Q: What does PBE+D3(BJ) give for monoclinic ordered Hf₀.₅Zr₀.₅SnS₂Se₂ (space group C2/m)?
A: The crystal density is 5.576 g/cc, the average nearest-neighbour interatomic distance is 2.609 Å, the unit-cell edge length a is 11.82 Å, the b-axis length is 7.420 Å, the cell length c is 8.621 Å and the cell angle beta (conventional cell) is 131.5 degrees.

Task: estimate the GGA-PBEsol result for orthorhombic ordered VSn₀.₅Ge₀.₅H (space group Pmm2).
Answer: crystal density 7.213 g/cc, average nearest-neighbour interatomic distance 2.091 Å, average nearest-neighbor distance around Sn (CN = 12) 2.665 Å and average nearest-neighbor distance around Ge (CN = 12) 2.625 Å

Q: What does GGA-PBEsol give for Mg3Cd5Hg2S2Se8 (space group Pm)?
A: The crystal density is 5.323 g/cc, the average nearest-neighbour interatomic distance is 2.568 Å, the unit-cell edge length a is 7.338 Å, the b-axis length is 4.259 Å, the cell length c is 17.45 Å and the cell angle beta (conventional cell) is 97.83 degrees.

Task: estimate the GGA-PBEsol result for tetragonal Ag₂Cu₂Ni₈SbSn₃ (space group I4/mmm).
Answer: crystal density 9.934 g/cc, average nearest-neighbour interatomic distance 2.555 Å, unit-cell edge length a 5.900 Å, cell length c 12.39 Å, average nearest-neighbor distance around Sn (CN = 8) 2.629 Å and average nearest-neighbor distance around Sb (CN = 8) 2.513 Å

Task: estimate the PBE+D3(BJ) result for YTaBr3Cl5 (space group P1).
Answer: crystal density 3.796 g/cc, average nearest-neighbour interatomic distance 2.452 Å, unit-cell edge length a 6.324 Å, b-axis length 6.344 Å, cell length c 7.668 Å and average nearest-neighbor distance for chlorine atoms 2.383 Å

Q: What does DFT-LDA give for Y2ScIn3AlGaN8 (space group Cm)?
A: The crystal density is 6.912 g/cc, the average nearest-neighbour interatomic distance is 2.230 Å, the unit-cell edge length a is 20.84 Å, the b-axis length is 3.223 Å, the cell length c is 5.573 Å and the cell angle beta (conventional cell) is 95.21 degrees.

Task: estimate the GGA-PBE result for trigonal Cu₄NaO₄ (space group P-3m1).
Answer: crystal density 4.790 g/cc, average nearest-neighbour interatomic distance 1.974 Å, unit-cell edge length a 3.231 Å and average nearest-neighbor distance around O (CN = 4) 2.129 Å

Task: estimate the GGA-PBEsol result for Zn6Se3TeS2 (space group P2).
Answer: crystal density 5.690 g/cc, average nearest-neighbour interatomic distance 2.423 Å, unit-cell edge length a 6.885 Å, b-axis length 3.894 Å, cell length c 8.935 Å and cell angle beta (conventional cell) 90.08 degrees

Task: estimate the r²SCAN result for InGaAl4N6 (space group Cm).
Answer: crystal density 4.593 g/cc, average nearest-neighbour interatomic distance 1.907 Å, unit-cell edge length a 16.64 Å, b-axis length 3.180 Å, cell length c 5.146 Å and cell angle beta (conventional cell) 90.29 degrees

Q: What does PBE+D3(BJ) give for monoclinic MgN₆Si₃Zn₂ (space group Cm)?
A: The crystal density is 4.237 g/cc, the average nearest-neighbour interatomic distance is 1.778 Å, the unit-cell edge length a is 5.289 Å, the b-axis length is 9.159 Å, the cell length c is 5.522 Å and the cell angle beta (conventional cell) is 108.6 degrees.

Task: estimate the GGA-PBE result for Y4Sc2AlInN8 (space group P1).
Answer: crystal density 5.471 g/cc, average nearest-neighbour interatomic distance 2.183 Å, unit-cell edge length a 5.740 Å, b-axis length 6.678 Å, cell length c 6.684 Å and average nearest-neighbor distance around In (CN = 6) 2.419 Å

Task: estimate the GGA-PBEsol result for tetragonal ordered RbAl₀.₇₅Ga₀.₂₅O₂ (space group P-4m2).
Answer: crystal density 3.852 g/cc, average nearest-neighbour interatomic distance 2.142 Å, unit-cell edge length a 5.734 Å, cell length c 8.137 Å, average nearest-neighbor distance around Al (CN = 4) 1.741 Å and average nearest-neighbor distance around Ga (CN = 4) 1.808 Å

Task: estimate the GGA-PBEsol result for monoclinic ordered Cd₀.₇₅Hg₀.₂₅Te₀.₅S₀.₅ (space group Cm).
Answer: crystal density 6.054 g/cc, average nearest-neighbour interatomic distance 2.611 Å, unit-cell edge length a 16.12 Å, b-axis length 4.381 Å, cell length c 7.519 Å and cell angle beta (conventional cell) 117.7 degrees

Q: What does PBE+D3(BJ) give for triclinic MoNbO₄ (space group P1)?
A: The crystal density is 5.916 g/cc, the average nearest-neighbour interatomic distance is 2.041 Å and the average nearest-neighbor distance around Nb (CN = 6) is 2.066 Å.

Task: estimate the GGA-PBE result for K2LiP (space group Cmcm).
Answer: crystal density 1.676 g/cc, average nearest-neighbour interatomic distance 2.868 Å, unit-cell edge length a 9.920 Å, b-axis length 7.902 Å, cell length c 5.871 Å and average nearest-neighbor distance around P (CN = 2) 2.400 Å

Q: What does GGA-PBEsol give for monoclinic NbO₁₀Sb₃ (space group Cm)?
A: The crystal density is 5.206 g/cc, the average nearest-neighbour interatomic distance is 1.968 Å, the unit-cell edge length a is 10.28 Å, the b-axis length is 3.914 Å, the cell length c is 9.808 Å and the cell angle beta (conventional cell) is 92.52 degrees.

Task: estimate the GGA-PBEsol result for orthorhombic K₃NbO₉SbTa (space group Amm2).
Answer: crystal density 5.758 g/cc, average nearest-neighbour interatomic distance 2.149 Å, unit-cell edge length a 3.990 Å, b-axis length 5.627 Å, cell length c 16.88 Å and average nearest-neighbor distance around Nb (CN = 6) 1.989 Å

Q: What does r²SCAN give for monoclinic BNa₃Se₃ (space group C2/c)?
A: The crystal density is 3.221 g/cc, the average nearest-neighbour interatomic distance is 2.383 Å, the unit-cell edge length a is 12.24 Å, the b-axis length is 6.912 Å, the cell length c is 8.735 Å and the cell angle beta (conventional cell) is 117.9 degrees.

Task: estimate the GGA-PBE result for tetragonal ordered Al₄Sb₀.₅As₂.₅Bi (space group I-42m).
Answer: crystal density 4.425 g/cc, average nearest-neighbour interatomic distance 2.550 Å, unit-cell edge length a 5.960 Å, cell length c 23.89 Å, average nearest-neighbor distance around Sb (CN = 4) 2.660 Å and average nearest-neighbor distance around As (CN = 4) 2.521 Å

Task: estimate the GGA-PBEsol result for rhombohedral ordered In₀.₅Al₀.₅GaO₃ (space group R3).
Answer: crystal density 6.168 g/cc, average nearest-neighbour interatomic distance 1.937 Å, unit-cell edge length a 5.078 Å, cell length c 13.64 Å, average nearest-neighbor distance around Ga (CN = 6) 2.022 Å and average nearest-neighbor distance around Al (CN = 6) 1.932 Å

Q: What does GGA-PBEsol give for monoclinic Ge₂Si₃Sn (space group Cm)?
A: The crystal density is 4.164 g/cc, the average nearest-neighbour interatomic distance is 2.420 Å, the unit-cell edge length a is 13.37 Å, the b-axis length is 4.027 Å, the cell length c is 11.41 Å and the cell angle beta (conventional cell) is 115.3 degrees.

Task: estimate the GGA-PBEsol result for Al2SbAs (space group Pmn21).
Answer: crystal density 4.011 g/cc, average nearest-neighbour interatomic distance 2.510 Å, unit-cell edge length a 4.189 Å, b-axis length 8.399 Å, cell length c 5.899 Å and average nearest-neighbor distance around Sb (CN = 4) 2.649 Å

Task: estimate the GGA-PBEsol result for rhombohedral B₃GaPSb₃ (space group R3m).
Answer: crystal density 5.627 g/cc, average nearest-neighbour interatomic distance 2.176 Å, unit-cell edge length a 7.421 Å, cell length c 9.252 Å, average nearest-neighbor distance around P (CN = 4) 2.119 Å and average nearest-neighbor distance around Sb (CN = 4) 2.351 Å

Q: What does GGA-PBEsol give for rhombohedral Cu₃SeTaTe₃ (space group R3m)?
A: The crystal density is 7.080 g/cc, the average nearest-neighbour interatomic distance is 2.490 Å, the unit-cell edge length a is 8.149 Å, the cell length c is 10.20 Å, the average nearest-neighbor distance around Te (CN = 4) is 2.596 Å and the average nearest-neighbor distance around Se (CN = 4) is 2.439 Å.